Calculated properties

| Crystal | Symmetry | Case | Method | Remark | Result | expt. |
|---|---|---|---|---|---|---|
| barium hafnium titanium oxide (Ba3HfTi2O9) | Amm2, no. 38 | +2% uniaxial strain along [001], other dimensions held | GGA-PBE | doubtful | hole mass (harmonic mean over directions) 1.666 m_e | - |
| strontium lead zirconium oxide (SrPbZr2O6) | Pmm2, no. 25 | - | DFT-LDA | doubtful | hole mass (harmonic mean over directions) 1.843 m_e | - |
| LiNbO3-type ZnGeO3 | - | +1% biaxial strain in the (0001) plane | GGA-PBEsol | - | hole mass (harmonic mean over directions) 2.872 m_e; energy relative to the unstrained cell 2.526 meV/atom; mean in-plane stress, positive in tension 4.515 GPa | - |
| cristobalite-type AlPO4 | I-4, no. 82 | - | GGA-PBE | doubtful | hole mass (harmonic mean over directions) 3.724 m_e; Poisson's ratio (Hill average) 0.093 | AlPO4 (α-quartz type, P3121): Poisson's ratio 0.09 (298 K, Hill average from single-crystal constants, ultrasonic pulse) |